{"compound": "Ir(acac)(CO)2 on Ir(211) pre-covered with 7.7 O atoms per nm²", "system": "1.82 nm² cell, acac: acetylacetonate", "method": "optB88-vdW//rev-vdW-DF2", "remark": "the same calculation in rev-vdW-DF2 missed its lab check on clean surfaces; an adsorbed state may be short-lived; it may split as it lands", "binding energy to the surface (negative if bound) [eV]": -1.24, "weakening of adsorption relative to the clean surface (positive if weaker) [eV]": 3.00}
{"compound": "HCOOH adsorbed on Ru(10-15) precovered with 1.8 (Cp) per nm²", "system": "1.69 nm² cell", "method": "r²SCAN+rVV10//rev-vdW-DF2", "remark": "the same calculation in rev-vdW-DF2 missed its lab check on clean surfaces", "binding energy to the surface (negative if bound) [eV]": -1.43}
{"compound": "C2H6 adsorbed on hydroxylated bixbyite In2O3(111), with 3.4 bridging OH per nm²", "system": "coverage 0.56 per nm², intact", "method": "rev-vdW-DF2//r²SCAN+rVV10", "remark": "not checked against measurements", "ΔE_ads (negative means binding) [eV]": -0.28}
{"compound": "N2(ads) on Rh(111) with an initial EtCp coverage of 1.9 per nm²", "system": "1.57 nm² cell", "method": "rev-vdW-DF2", "remark": "this method missed its lab check on clean surfaces", "binding energy to the surface (negative if bound) [eV]": -0.64}
{"compound": "PH3 on AlN(10-10) where each outermost Al holds one OH and each outermost N holds one H", "system": "coverage 1.08 per nm², intact", "method": "r²SCAN+rVV10", "remark": "not checked against measurements; the surface is metastable, as it has a lower form", "ΔE_ads (negative means binding) [eV]": -0.31}
{"compound": "AsH3 adsorption on chlorinated rutile-phase TiO2(110) (2.6 Cl_t and 2.6 Cl_br per nm²)", "system": "coverage 0.87 per nm², intact", "method": "r²SCAN+rVV10", "remark": "not checked against measurements; depends on the slab's thickness", "ΔE_ads (negative means binding) [eV]": -0.82}
{"compound": "CH3CH(CH3)OH on Br-precovered Mo(110) (5.3 Br/nm²)", "system": "1.12 nm² cell", "method": "rev-vdW-DF2", "remark": "this method missed its lab check on clean surfaces; the layer rearranges into a higher form than its reference, and a lower one may exist", "binding energy to the surface (negative if bound) [eV]": -0.77, "weakening of adsorption relative to the clean surface (positive if weaker) [eV]": 0.26}
{"compound": "Si-terminated MoSi2(10-11) slab (hexagonal bulk structure) with MoBr3 adsorbed", "method": "RPBE//rev-vdW-DF2", "remark": "the same calculation in rev-vdW-DF2 missed its lab check; the surface itself rearranges; some starts fell apart, so it may be short-lived", "binding energy to the surface (negative if bound) [eV]": -2.32, "formation energy, ΔE_form, using solid Mo, HBr gas and H2 gas as references [eV]": -1.97}
{"compound": "Si2H6 adsorbed on fluorinated rutile SnO2(110), with 4.7 terminal F and 4.7 bridging F per nm²", "system": "coverage 0.78 per nm², intact", "method": "rev-vdW-DF2//r²SCAN+rVV10", "remark": "not checked against measurements; the gap nearly closes, so it's sensitive to the cell and method; depends on the slab's thickness; at best metastable, as a reacted form is lower in r2SCAN+rVV10", "ΔE_ads (negative means binding) [eV]": -0.36}
{"compound": "SiCl4 on NiSi(111) with mixed Ni/Si termination and a Me-amd precoverage of 1.9 per nm²", "system": "1.54 nm² cell, Me-amd: N,N'-dimethylacetamidinate", "method": "rev-vdW-DF2", "remark": "this method missed its lab check on clean surfaces; the search may have missed a lower arrangement of the layer", "binding energy to the surface (negative if bound) [eV]": -0.53}
{"compound": "NiCp2 adsorbed on Al-terminated Ni2Al3(10-11)", "method": "r²SCAN+rVV10//rev-vdW-DF2", "remark": "the same calculation in rev-vdW-DF2 missed its lab check", "binding energy to the surface (negative if bound) [eV]": -1.60, "formation energy, ΔE_form, using solid Ni, CH4 gas and H2 gas as references [eV]": 12.46}
{"compound": "single Cl atom bound to the Co/Si-terminated CoSi(100) slab already carrying 13.7 extra Si adatoms per nm²", "system": "1.17 nm² cell", "method": "RPBE//rev-vdW-DF2", "remark": "the same calculation in rev-vdW-DF2 missed its lab check on clean surfaces", "binding energy to the surface (negative if bound) [eV]": -3.45, "weakening of adsorption relative to the clean surface (positive if weaker) [eV]": -0.44}